PdNiSi2 (Pmn21), (010) surface, 16.1 Å film | SevenNet-l3i5 (machine-learned potential) | surface energy σ 1.3 J m-2